Computed values

| crystal | symmetry | case | theory | remark | result |
|---|---|---|---|---|---|
| K2BiSbS2Se2 | Cm | - | PET-MAD-S 1.6 (machine-learned potential) | - | volume per atom 29.6 Å³/atom |
| Sn2In2Mg5 | C2/m, no. 12 | (001) face, d_slab = 18.5 Å | r2SCAN+SOC | doubtful: it includes the strain energy of another functional's geometry | surface formation energy 0.60 J m-2 |
| GaMnCa2O5 | Cm, no. 8 | substitutional nitrogen impurity at the oxygen site (next to 1 Ga), site fraction 1/20 | r2SCAN | - | substitution energy E_sub 3.91 eV |
| Ag14InSn | P4/mmm | neutral Ag vacancy (site 1 of 5), 32-atom cell | HSE06 | - | DOS near EF (about ±0.4 eV) 0.260 states/eV per atom |
| GaIn4P3Sb2 | Imm2, no. 44 | - | PET-MAD-S 1.6 (machine-learned potential) | - | volume per atom 28.0 Å³/atom |
| Al2CuRh | Fm-3m, no. 225 | substitutional tin impurity at the aluminum site, site fraction 1/16 | r2SCAN | - | substitution energy E_sub 1.71 eV |
| ZrScN | P3m1, no. 156 | substitutional carbon impurity at the nitrogen site, site fraction 1/9 | HISS | - | DOS near EF (about ±0.4 eV) 0.464 states/eV per atom |
| Y2C3N6 | P-1 | Pd substituting for Y, 1 in 6 | PBEsol | doubtful | substitution energy E_sub 8.66 eV |